First-principles data

(001)-oriented AuAsTe surface (No. 12), 19.7 Å thick film / r²SCAN / density of states N(E) averaged over approximately EF ± 0.2 eV 0.231 states/eV per atom
(110)-oriented GaZn2Ti3 surface (No. 123), 4.0 Å thick film / HSE06 (remark: doubtful: the k-mesh, or the interpolation on it, may be too coarse) / density of states N(E) averaged over approximately EF ± 0.2 eV 0.827 states/eV per atom
(100)-oriented W8V surface (No. 139), 14.1 Å thick film / r²SCAN / density of states N(E) averaged over approximately EF ± 0.2 eV 0.668 states/eV per atom
(10-10)-oriented Ga3NiIr2Ti3 surface (No. 189), 12.3 Å thick film / r2SCAN+rVV10 / density of states N(E) averaged over approximately EF ± 0.2 eV 0.641 states/eV per atom
(100)-oriented InPd2La2 surface (No. 127), 3.9 Å thick film / r2SCAN+SOC (remark: doubtful) / density of states N(E) averaged over approximately EF ± 0.2 eV 0.819 states/eV per atom
(11-20)-oriented Al2MoNb3C2 surface (No. 156), 4.6 Å thick film / HSE06 / density of states N(E) averaged over approximately EF ± 0.2 eV 0.284 states/eV per atom
CeRh2Ge2 (I4/mmm), (100) surface, 4.1 Å film / EV93 / density of states N(E) averaged over approximately EF ± 0.2 eV 1.777 states/eV per atom
SnInCu2 (No. 59) / WC / density of states N(E) averaged over approximately EF ± 0.2 eV 0.348 states/eV per atom
RuRh4Pt4, (100) film, about 8 Å thick (on the ordered crystal's own axes), with Co for the outermost Pt / GGA-PBEsol / density of states N(E) averaged over approximately EF ± 0.2 eV 1.667 states/eV per atom / degree of spin polarisation around EF -8.86 % / maximum site-projected spin moment 1.985 μB
V2Ti3C5, (010)-oriented slab, t ≈ 8 Å, outermost Ti atoms replaced with Ta / r²SCAN / density of states N(E) averaged over approximately EF ± 0.2 eV 0.392 states/eV per atom
(110)-oriented Ag3La5 surface (No. 123), 13.3 Å thick film / r2SCAN+D3(BJ) / density of states N(E) averaged over approximately EF ± 0.2 eV 1.076 states/eV per atom
TiAgAl2 (I-4m2), (100) surface, 3.9 Å film / PBEsol+SOC / density of states N(E) averaged over approximately EF ± 0.2 eV 1.286 states/eV per atom
GaPt3, (101)-oriented slab, ca. 9 Å thick / EV93 / density of states N(E) averaged over approximately EF ± 0.2 eV 0.714 states/eV per atom
BaPtZn3 (Cmc21), (010) surface, 12.0 Å film / r²SCAN / density of states N(E) averaged over approximately EF ± 0.2 eV 0.459 states/eV per atom
(11-20)-oriented AlRu4Ta2Ti surface (No. 166), 8.7 Å thick film / GGA-PBEsol / density of states N(E) averaged over approximately EF ± 0.2 eV 0.588 states/eV per atom
PtMgAs (No. 216) / vdW-DF3-opt2 / density of states N(E) averaged over approximately EF ± 0.2 eV 0.429 states/eV per atom / Fermi-surface average of vF 7.048 10⁵ m/s
(10-11)-oriented AlGaFe3 surface (No. 166), 8.3 Å thick film / GGA-PBEsol / density of states N(E) averaged over approximately EF ± 0.2 eV 0.843 states/eV per atom / degree of spin polarisation around EF -30.58 % / maximum site-projected spin moment 2.143 μB
TiNb2Mo6 (P-1), (010) surface, 13.3 Å film / r²SCAN / density of states N(E) averaged over approximately EF ± 0.2 eV 0.780 states/eV per atom
(11-20)-oriented MoVN2 surface (No. 187), 4.2 Å thick film / GGA-PBEsol / density of states N(E) averaged over approximately EF ± 0.2 eV 0.779 states/eV per atom
(11-20)-oriented NbLaSi3 surface (No. 194), 9.3 Å thick film / HSE06 / density of states N(E) averaged over approximately EF ± 0.2 eV 0.615 states/eV per atom
(111)-oriented cubic Pt3Zr surface, 6.9 Å thick film / HSE12 / density of states N(E) averaged over approximately EF ± 0.2 eV 0.454 states/eV per atom
ZrTaSnSe6 (Cm) / rVV10 / density of states N(E) averaged over approximately EF ± 0.2 eV 0.304 states/eV per atom
1T-tantalum disulphide (No. 164), 2D form, N = 3 layers / vdW-DF-cx / density of states N(E) averaged over approximately EF ± 0.2 eV 0.545 states/eV per atom
(001)-oriented PdTiP surface (No. 62), 7.3 Å thick film / HSE06 / density of states N(E) averaged over approximately EF ± 0.2 eV 0.465 states/eV per atom
(010)-oriented MoZr2HfC4 surface (No. 12), 4.8 Å thick film / r²SCAN / density of states N(E) averaged over approximately EF ± 0.2 eV 0.372 states/eV per atom
Ni4AgAl5 (P4/mmm), (110) surface, 4.1 Å film / r2SCAN+rVV10 (remark: doubtful) / density of states N(E) averaged over approximately EF ± 0.2 eV 0.503 states/eV per atom
CrRu2 (C2/m), (100) surface, 9.3 Å film / HSEsol / density of states N(E) averaged over approximately EF ± 0.2 eV 0.762 states/eV per atom
(100)-oriented Ni5FeMn4 surface (No. 12), 11.5 Å thick film / r²SCAN / density of states N(E) averaged over approximately EF ± 0.2 eV 0.488 states/eV per atom / degree of spin polarisation around EF -42.16 % / maximum site-projected spin moment 4.151 μB
NbTi2CN2 (No. 107) / HSE12+SOC / density of states N(E) averaged over approximately EF ± 0.2 eV 0.256 states/eV per atom
RuWTa4 (No. 123) / optB88-vdW / density of states N(E) averaged over approximately EF ± 0.2 eV 0.502 states/eV per atom
CoNi4Al5 (C2/m), (110) surface, 7.6 Å film / HSEsol / density of states N(E) averaged over approximately EF ± 0.2 eV 0.285 states/eV per atom
(110)-oriented CuRh4Zr5 surface (No. 123), 4.6 Å thick film / r²SCAN / density of states N(E) averaged over approximately EF ± 0.2 eV 0.801 states/eV per atom